First-principles data

TM run on ordered Rb₀.₅Na₂.₅As (Immm, #71), neutral rubidium vacancy defect, 32-atom supercell (remark: doubtful: the moment doesn't fit the electron count, so bands are partly filled on this k-mesh) finished: total magnetization of the cell = 0.595 μ_B, largest on-site spin moment = 0.055 μ_B
GGA-PBEsol run on TaV₃Ga₂C₂ (P3m1, #156), iron incorporated on the vanadium sublattice (site 1 of 3), with 8.33% iron (remark: doubtful) finished: total magnetization of the cell = 1.329 μ_B
DFT-LDA run on stibnite Sb2S3 (Pnma), Mo substituting for Sb (5-fold site), 1 in 16 finished: total magnetization of the cell = 3 μ_B, largest on-site spin moment = 2.257 μ_B
GGA-PBEsol run on NaAsS₂ (Cc, #9), chlorine incorporated on the sulfur sublattice (4-fold site), on 1 of 16 sublattice sites (remark: doubtful: the moment doesn't fit the electron count, so bands are partly filled on this k-mesh) finished: total magnetization of the cell = 0.777 μ_B, largest on-site spin moment = 0.188 μ_B
r²SCAN+rVV10 run on MnBiAsO₅ (P1̄, #2), aluminum incorporated on the manganese sublattice, on 1 of 4 sublattice sites (remark: doubtful: the moment doesn't fit the electron count, so bands are partly filled on this k-mesh) finished: total magnetization of the cell = 4.963 μ_B, largest on-site spin moment = 4.344 μ_B
r²SCAN+D3(BJ)-ATM run on CsRb3Zn2Sn2 (Pm), Li substituting for Zn, 1 in 8 finished: total magnetization of the cell = 0.997 μ_B, largest on-site spin moment = 0.098 μ_B
GGA-PBEsol run on BeHg₃S₄ (I4̄2m, #121), silver incorporated on the mercury sublattice (site 1 of 2), on 1 of 24 sublattice sites (remark: doubtful: the moment doesn't fit the electron count, so bands are partly filled on this k-mesh) finished: total magnetization of the cell = 0.819 μ_B, largest on-site spin moment = 0.130 μ_B
GGA-PBEsol run on ReSTe (I4̄m2, #119), cobalt incorporated on the rhenium sublattice, on 1 of 8 sublattice sites (remark: doubtful) finished: total magnetization of the cell = 0.111 μ_B, largest on-site spin moment = 0.096 μ_B
r²SCAN run on Mo₂RuAl₅ (P4/mmm, #123), iron incorporated on the ruthenium sublattice, on 1 of 4 sublattice sites (remark: doubtful) finished: total magnetization of the cell = 1.982 μ_B
r²SCAN+rVV10 run on beta-KP₂SbSe₆, barium incorporated on the potassium sublattice, on 1 of 4 sublattice sites finished: total magnetization of the cell = 1 μ_B, largest on-site spin moment = 0.324 μ_B
GGA-PBEsol run on LaY2Sc3O9 (P1), Ca substituting for Y (site 1 of 2), 1 in 4 (remark: doubtful: it relaxed to a cell whose proportions differ from the given one's by over 8%) finished: total magnetization of the cell = 0.999 μ_B, largest on-site spin moment = 0.218 μ_B
r²SCAN-L run on Ba₂ZnSi₂O₇ (C2/c, #15), hydrogen incorporated on the oxygen sublattice (site 4 of 4), on 1 of 14 sublattice sites finished: total magnetization of the cell = 1 μ_B, largest on-site spin moment = 0.209 μ_B
GGA-PBEsol run on γ-Y2Si2O7 (P21/c), Ga substituting for Si, 1 in 8 finished: total magnetization of the cell = 1 μ_B, largest on-site spin moment = 0.185 μ_B
r²SCAN+D4 run on LiOH (P4/nmm, #129), neutral hydrogen vacancy defect, 24-atom supercell finished: total magnetization of the cell = 1 μ_B, largest on-site spin moment = 0.810 μ_B
r²SCAN run on BaTiNiP₂ (I4̄m2, #119), neutral antisite nickel on the titanium sublattice, 25-atom supercell (remark: doubtful: the moment doesn't fit the electron count, so bands are partly filled on this k-mesh) finished: total magnetization of the cell = 2.787 μ_B, largest on-site spin moment = 0.553 μ_B
GGA-PBEsol run on trirutile Ta₂VO₆, molybdenum incorporated on the vanadium sublattice, on 1 of 4 sublattice sites (remark: not the ground state; doubtful: the moment doesn't fit the electron count, so bands are partly filled on this k-mesh) finished: total magnetization of the cell = 6.333 μ_B, largest on-site spin moment = 1.906 μ_B
GGA-PBEsol run on NiMoF₆ (R3̄, #148), neutral hydrogen interstitial, 32-atom supercell finished: total magnetization of the cell = 1 μ_B
r²SCAN run on AgInGa₄Te₈ (C2, #5), cadmium incorporated on the gallium sublattice (site 2 of 3), with 12.5% cadmium (remark: doubtful: the moment doesn't fit the electron count, so bands are partly filled on this k-mesh) finished: total magnetization of the cell = 0.827 μ_B, largest on-site spin moment = 0.085 μ_B
r²SCAN+rVV10 run on ilmenite-type NiTiO₃, phosphorus incorporated on the oxygen sublattice, on 1 of 24 sublattice sites (remark: not the ground state) finished: total magnetization of the cell = 15 μ_B, largest on-site spin moment = 1.664 μ_B
GGA-PBEsol run on CuBC4N4 (P-43m), Se substituting for N, 12.5% Se finished: total magnetization of the cell = 1 μ_B, largest on-site spin moment = 0.323 μ_B
r²SCAN run on Cr₂Si₂O₇ (C2/m, #12), tin incorporated on the chromium sublattice, on 1 of 6 sublattice sites (remark: not the ground state; doubtful) finished: total magnetization of the cell = 14 μ_B
TASK run on Ca₄IrO₆ (R3̄c, #167), bismuth incorporated on the iridium sublattice, on 1 of 4 sublattice sites finished: total magnetization of the cell = 2 μ_B, largest on-site spin moment = 0.698 μ_B
TM run on ZnBF₅ (C2/c, #15), bismuth incorporated on the zinc sublattice, on 1 of 4 sublattice sites finished: total magnetization of the cell = 1.002 μ_B, largest on-site spin moment = 0.513 μ_B
r²SCAN+D3(BJ)-ATM run on CaCuF₅ (C2/c, #15), oxygen incorporated on the fluorine sublattice (site 1 of 3), with 5% oxygen (remark: not the ground state) finished: total magnetization of the cell = 9 μ_B, largest on-site spin moment = 1.262 μ_B